Relaxed structures from a DFT study of Pd on Ga's site in InGaAs2 (P-4m2); In and Ga in alternate (001) planes (the real alloy is mostly random)

They can include metastable forms, forms that only their symmetry keeps from distorting, and reference structures, such as a clean host or a free molecule. Many lattices were held, and may come from another functional. Learned potentials proposed many of the starting structures, and made any amorphous part.

A supercell with the defect (108 As, 53 Ga, 54 In and 1 Pd atoms, charge +1), relaxed in r2SCAN:
216
Lattice="12.459 -12.459 0 12.459 12.459 0 0 0 17.7673" pbc="T T T"
In 8.317 -8.299 0.005
In 8.295 0 0.004
In 20.777 0 0.003
In 8.294 4.16 0.005
In 12.491 -8.317 0.076
In 16.58 -8.317 0.076
In 0.024 0.018 0.069
In 4.129 0.016 0.068
As 8.305 -6.22 1.604
As 12.459 -6.187 1.605
As 16.612 -6.187 1.605
As 4.158 -2.119 1.594
As 8.307 -2.08 1.603
As 12.457 -2.062 1.603
As 16.614 -2.062 1.603
As 20.763 -2.079 1.603
As 8.29 2.08 1.606
As 12.45 2.078 1.607
As 16.621 2.078 1.607
As 20.78 2.08 1.606
As 8.307 6.239 1.603
As 12.457 6.218 1.6
As 16.614 6.218 1.6
As 12.454 10.341 1.593
As 12.52 -10.386 1.727
As 4.091 2.071 1.726
Ga 14.536 6.177 2.948
Ga 14.535 10.218 2.934
Ga 10.381 -6.215 2.955
Ga 18.69 -6.215 2.955
Ga 14.536 -6.078 2.963
Ga 6.229 -2.099 2.951
Ga 10.383 -2.078 2.956
Ga 18.688 -2.078 2.956
Ga 14.535 -2.028 2.954
Ga 6.231 2.074 2.998
Ga 10.373 2.073 2.973
Ga 14.535 2.074 2.965
Ga 18.697 2.073 2.973
Ga 22.838 2.074 2.999
Ga 10.383 6.224 2.954
Ga 18.687 6.224 2.954
Ga 10.382 10.361 2.951
Pd 2.076 2.068 3.162
As 2.076 -0.131 4.147
As 14.536 -8.185 4.174
As 10.382 -8.292 4.315
As 6.233 -4.165 4.315
As 10.381 -4.147 4.318
As 14.535 -4.055 4.338
As 18.69 -4.147 4.318
As 6.233 -0.02 4.313
As 10.374 -0.004 4.315
As 14.535 0.023 4.322
As 18.696 -0.003 4.315
As 22.837 -0.02 4.313
As 14.535 4.13 4.32
As 6.23 4.167 4.314
As 10.374 4.152 4.314
As 18.697 4.152 4.314
As 14.535 8.209 4.333
As 10.379 8.295 4.315
In 8.308 -8.294 5.937
In 12.497 -8.283 5.874
In 16.575 -8.284 5.874
In 8.306 -4.151 5.924
In 12.452 -4.131 5.93
In 16.62 -4.131 5.93
In 0.038 -0.004 5.866
In 4.115 -0.005 5.865
In 8.306 -0.005 5.938
In 12.453 0.007 5.929
In 16.618 0.007 5.929
In 20.764 -0.005 5.938
In 8.305 4.165 5.937
In 12.454 4.153 5.927
In 16.617 4.153 5.927
In 8.306 8.308 5.924
In 12.451 8.289 5.923
In 16.62 8.289 5.923
As 12.483 -10.379 7.471
As 8.309 -6.221 7.538
As 12.469 -6.224 7.516
As 16.602 -6.224 7.515
As 4.138 -2.074 7.507
As 8.304 -2.079 7.538
As 12.454 -2.063 7.541
As 16.617 -2.063 7.541
As 20.766 -2.079 7.538
As 4.128 2.08 7.47
As 8.299 2.08 7.527
As 12.453 2.081 7.536
As 16.618 2.081 7.536
As 20.772 2.08 7.527
As 8.303 6.238 7.538
As 12.454 6.224 7.54
As 16.617 6.224 7.54
As 12.474 10.385 7.507
Ga 10.404 -10.384 8.855
Ga 6.233 -6.231 8.893
Ga 10.392 -6.234 8.878
Ga 14.536 -6.226 8.878
Ga 18.678 -6.234 8.878
Ga 6.221 -2.069 8.874
Ga 10.38 -2.077 8.896
Ga 14.536 -2.075 8.889
Ga 18.691 -2.077 8.896
Ga 2.076 2.073 8.859
Ga 6.207 2.075 8.854
Ga 10.375 2.076 8.889
Ga 14.535 2.075 8.886
Ga 18.696 2.076 8.889
Ga 10.378 6.228 8.893
Ga 14.535 6.226 8.889
Ga 10.39 10.39 8.874
Ga 14.535 10.377 8.879
As 10.402 -8.315 10.222
As 14.536 -8.312 10.221
As 10.383 -4.159 10.24
As 14.536 -4.153 10.239
As 18.688 -4.158 10.24
As 6.222 -4.148 10.238
As 2.076 0.002 10.224
As 6.21 0.008 10.224
As 10.37 0.002 10.243
As 14.535 0.002 10.24
As 18.7 0.002 10.244
As 22.861 0.008 10.224
As 6.21 4.144 10.222
As 10.371 4.149 10.244
As 18.7 4.15 10.244
As 14.535 4.15 10.24
As 10.39 8.311 10.238
As 14.535 8.305 10.239
In 8.33 -8.312 11.838
In 12.471 -8.31 11.842
In 16.6 -8.31 11.842
In 12.46 -4.15 11.849
In 16.611 -4.15 11.849
In 0.011 0.008 11.845
In 4.142 0.008 11.845
In 8.284 0.011 11.84
In 12.454 0.008 11.844
In 16.616 0.008 11.844
In 20.787 0.011 11.84
In 8.282 4.146 11.838
In 12.454 4.152 11.845
In 16.616 4.152 11.845
In 4.151 -4.149 11.852
In 8.305 -4.149 11.85
In 20.765 -4.149 11.851
In 12.461 8.31 11.852
As 12.455 -2.069 13.45
As 16.616 -2.069 13.45
As 12.469 -10.379 13.459
As 8.326 -6.24 13.453
As 12.469 -6.233 13.452
As 16.602 -6.233 13.453
As 4.145 -2.067 13.455
As 8.288 -2.065 13.452
As 20.783 -2.065 13.452
As 4.143 2.08 13.459
As 8.284 2.079 13.46
As 12.453 2.079 13.455
As 16.618 2.079 13.455
As 20.787 2.079 13.46
As 8.286 6.219 13.453
As 12.454 6.227 13.451
As 16.616 6.227 13.451
As 12.467 10.392 13.455
Ga 10.404 -10.384 14.824
Ga 6.242 -6.239 14.795
Ga 10.406 -6.237 14.816
Ga 14.535 -6.231 14.817
Ga 18.665 -6.237 14.816
Ga 2.076 -2.077 14.817
Ga 6.213 -2.071 14.814
Ga 10.372 -2.072 14.794
Ga 14.536 -2.073 14.8
Ga 18.699 -2.072 14.794
Ga 2.077 2.073 14.828
Ga 6.208 2.074 14.824
Ga 10.369 2.074 14.803
Ga 14.535 2.073 14.806
Ga 18.702 2.074 14.802
Ga 10.369 6.219 14.795
Ga 14.535 6.221 14.8
Ga 10.399 10.388 14.815
As 6.237 -4.162 16.142
As 10.377 -4.148 16.146
As 18.694 -4.148 16.146
As 10.375 8.297 16.142
As 10.414 -8.316 16.193
As 14.536 -8.309 16.187
As 14.535 -4.146 16.155
As 2.076 -0.001 16.188
As 6.202 0.006 16.188
As 10.37 0.001 16.156
As 14.536 0.001 16.159
As 18.701 0.001 16.156
As 22.87 0.006 16.188
As 6.198 4.143 16.193
As 10.37 4.148 16.156
As 14.535 4.148 16.158
As 18.701 4.148 16.156
As 14.535 8.295 16.152
In 12.451 -4.129 17.748
In 16.62 -4.128 17.747
In 12.448 8.28 17.741
In 16.622 8.28 17.741
In 8.306 -4.151 17.756
In 12.45 0.008 17.76
In 16.621 0.008 17.76
In 12.45 4.147 17.758
In 16.621 4.147 17.758
In 8.306 8.309 17.756
